At the DFT-PBEsol level, HfTi$_2$SiC$_4$ in P3m1 (+0.8% isotropic strain within the (0001) plane) (remark: doubtful) shows a mean high-frequency relative permittivity of 18.18 and a zero-frequency electronic refractive index (directional average) of 4.264.
According to DFT-HSE06, Mn2CoAl in F-43m (-1.5% biaxial strain in the (110) plane) (remark: doubtful: the run may have ended in a false, metastable or unconverged electronic or spin state) has a maximum site-projected spin moment of 3.742 μ_B.
According to DFT-PBEsol, ordered Ge$_{0.375}$Si$_{0.625}$C in P3m1 has a directionally averaged hole effective mass (harmonic mean) of 0.586 m₀, a shear modulus (VRH average) of 171.8 GPa, an aggregate Young's modulus Y (VRH) of 404.1 GPa, a second-order elastic constant C$_{11}$ of 457.9 GPa and a second-order elastic constant C$_{12}$ of 108.7 GPa.
According to HISS, NaAlO$_2$ in I$\bar{4}$2d has a volume of 12.1 Å^3/atom.
At the SCAN+rVV10 level, Mg$_2$Cu$_6$C in Fm$\bar{3}$m shows a formation energy from the elements of 0.15 eV per atom.
At the DFT-PBEsol level, Na$_2$ScSbTe$_4$ in P2/m shows an electron effective mass of 0.17 m₀.
At the rMGGAC level, ordered Ga$_{0.5}$Al$_{0.5}$N in P4/nmm (at 2 gigapascals) shows a calculated electronic band gap of 3.66 eV.
According to r2SCAN+D3(BJ)-ATM, Ti$_2$TaN$_3$ in Immm has a density of states within about 0.2 eV of the Fermi energy of 0.406 states/eV per atom.